Computed values

4H-SiC, pair made of a C vacancy and a Mg substitutional on Si (V_C–Mg_Si), 4H polytype, charge -1, spin 1/2, on the hexagonal site of C and the quasi-cubic site of Si, about Cs symmetry, nucleus: Si with 4 C at 1.88 to 1.89 Å, 3.01 Å from the atom with the most spin by DD-PBE0 on HSE06 geometries => spin-up minus spin-down electron count in the atom's Voronoi cell 0.022 electrons
diamond cubic Si in Fd-3m, interstitial Cr, charge +1, spin 5/2, about Td symmetry, nucleus: Si with 4 Si at 2.33 to 2.35 Å, 4.8 Å from the atom with the most spin, mean of 4 alike by DD-PBE0 on HSE06 geometries => spin-up minus spin-down electron count in the atom's Voronoi cell 0.015 electrons
beta-Si3N4 in P63/m, C on N's site next to interstitial O, charge +2, spin 1/2, on the N site with 3 Si at a mean 1.73 Å, about C1 symmetry, nucleus: Si with 3 N at 1.67 to 1.70 Å and 1 O at 1.78 Å, 2.62 Å from the atom with the most spin by r2SCAN on HSE06 geometries => spin-up minus spin-down electron count in the atom's Voronoi cell 0.011 electrons
bixbyite In₂O₃, pair made of an In vacancy and a Sn substitutional on In (V_In–Sn_In), charge -1, spin 1/2, on the In site with 6 O at a mean 2.18 Å and the In site with 6 O at a mean 2.19 Å, about C1 symmetry, nucleus: Sn with 6 O at 1.99 to 2.15 Å, part of the defect, 5.36 Å from the atom with the most spin by PBEsol on HSE06 geometries (remark: this charge is never the stable one) => spin-up minus spin-down electron count in the atom's Voronoi cell 0.000 electrons
m-HfO₂, pair made of a F substitutional on O and a F substitutional on O (F_O–F_O), charge -1, spin 1/2, on the O site with 3 Hf at a mean 2.08 Å and the O site with 3 Hf at a mean 2.08 Å, about C1 symmetry, nucleus: Hf with 5 O at 2.05 to 2.60 Å and 1 F at 2.23 Å, with the most spin by r2SCAN on HSE06 geometries => spin-up minus spin-down electron count in the atom's Voronoi cell 0.330 electrons
α-quartz SiO2 in P3221, Zr on Si's site next to interstitial O, charge +2, spin 1, about C1 symmetry, nucleus: Si with 4 O at 1.56 to 1.91 Å, 2.76 Å from the atom with the most spin by HSE06 => spin-up minus spin-down electron count in the atom's Voronoi cell 0.022 electrons, s-projected spin magnetization within the atom's PAW sphere 0.003 electrons, p contribution to the site's PAW-sphere spin magnetisation 0.009 electrons, d contribution to the site's PAW-sphere spin magnetisation 0.007 electrons
A-La₂O₃, oxygen divacancy (V_O–V_O), charge +1, spin 1/2, on the O site with 6 La at a mean 2.73 Å and the O site with 4 La at a mean 2.39 Å, about Cs symmetry, nucleus: La with 6 O at 2.32 to 2.76 Å, 6.82 Å from the atom with the most spin, mean of 2 alike by DD-PBE0 on HSE06 geometries => spin-up minus spin-down electron count in the atom's Voronoi cell 0.084 electrons
zircon-type ZrSiO₄, Zr vacancy (V_Zr), charge +1, spin 1/2, about C1 symmetry, nucleus: Si with 4 O at 1.62 to 1.63 Å, 3.47 Å from the atom with the most spin by PBEsol on HSE06 geometries (remark: the state is in doubt) => spin-up minus spin-down electron count in the atom's Voronoi cell 0.000 electrons